DFT results

Calculations on the reaction SiH2(g) + Cl* → SiH2Cl* (insertion in a surface bond) at a surface Ge atom next to Si on Cl-terminated Si(001)-(2×1) (surface supercell of 2.36 nm²) with transition-state theory on r2SCAN+rVV10 (remark: not checked against measurements; a higher saddle may lie on the way; a lower path may exist; a structure isn't fully relaxed) yield a log10 of the rate of crossing the barrier in s⁻¹ (from the gas at 1 Torr, per free site, 1000 °C) of 4.4.
With RPBE//r2SCAN+rVV10, we obtain for the removal of one surface atom as SiCl3(g) on H-saturated Si(111) (one H bonded to each top Si atom) after 3.5 HCl per nm² have been adsorbed (cell area 1.15 nm²) (remark: not checked against measurements; a rebuilt layer, which a real surface needn't reach; an upper bound) a removal energy (at the easiest site found, with any ligands taken from the surface) of 2.08 eV.
Calculations on the reaction [C4H11NSi]H* + RuO4 → [C4H11NSi]ORuO2(OH)* at a full inhibitor layer of bis(dimethylamino)dimethylsilane (bound by SiMe2(NMe2)2 + H* → SiC4H12N* + C2H7N; 0.7 per nm²) on methylated a-SiO2 (SiOCH model) with 2.8 Si-CH3 and 1.4 OH per nm² (surface cell area 1.45 nm², p = 10 Pa) with transition-state theory on r2SCAN+rVV10 (remark: not checked against measurements; one patch of a glass that a learned potential made; the product can fall back, so it assumes a further step that takes 1 s; the slab may have a lower form; with estimated vibrations) yield a log10 of the net rate per site in s⁻¹, ignoring competing reactions (150 °C) of 3.3, a log10 of the net rate per site in s⁻¹, ignoring competing reactions (250 °C) of 0.4 and a log10 of the net rate per site in s⁻¹, ignoring competing reactions (350 °C) of -1.7.
Calculations on an O vacancy defect (VO) in hafnium silicate (HfSiO4) in I41/amd, #141 (+1 charge state, S = 1/2, symmetry close to Cs) with r2SCAN on HSE06 geometries (remark: this charge is never the stable one) yield a net spin on all the Hf atoms of 0.12 electrons, a net spin on all the O atoms of 0.35 electrons and a net spin on all the Si atoms of 0.53 electrons.
Calculations on the first transition state in the aqueous cleavage of the Si-O bond of Si(OSiH3)(OH)2-OSiH3 (a cluster model of SiO2) by OH⁻ with N(CH3)4⁺ (3 further explicit waters, etchant at 1 mol/L, its parts already together, associative path; at this point: Si-O forms and H transfer) with ωB97M-V/SMD//B3LYP-D4 yield a Si-O Wiberg bond order (bond to the leaving group) of 0.68, an intrinsic atomic orbital charge on the central Si of 1.88 e, an intrinsic atomic orbital charge on the leaving O of -1.01 e and a Si-O Wiberg bond order (forming bond) of 0.20.
Calculations on scandium digermanide (ScGe2) in Cmcm, #63 (r²SCAN geometry, c < a < b setting) with DFT (PBEsol) yield a ballistic conductance per area (across the (001) plane) of 0.715 ×10¹⁵ S/m², a ballistic conductance per area (across the (100) plane) of 0.603 ×10¹⁵ S/m², a ballistic conductance per area (across the (010) plane) of 0.443 ×10¹⁵ S/m², a ballistic conductance per area (across the (110) plane) of 0.597 ×10¹⁵ S/m², a ballistic conductance per area (across the (101) plane) of 0.640 ×10¹⁵ S/m² and a ballistic conductance per area (across the (011) plane) of 0.709 ×10¹⁵ S/m².
Calculations on a Cu dopant on a Ga site (CuGa) in CuAu-ordered GaAlAs2 (atomically ordered alloy) with DD-RSH-CAM (remark: this method missed its lab check) yield a highest stable charge of 0.00 e and a lowest stable charge of -2 e.
Calculations on an O atom (bonded to 1 In and 2 Ga; 3.95 Å from the defect) at interstitial H (charge +1; as a hydroxyl; nearest metals Ga at 2.4 Å, Zn at 2.4 Å, Ga at 2.6 Å, In at 2.9 Å and Ga at 3.1 Å) in amorphous In-Ga-Zn oxide (In:Ga:Zn = 1:3:6) with DFT (r2SCAN) (remark: such values missed their lab check; a learned potential made the glass) yield a quadrupole coupling C_Q of ¹⁷O of 4.64 MHz and a field-gradient asymmetry η of 0.79.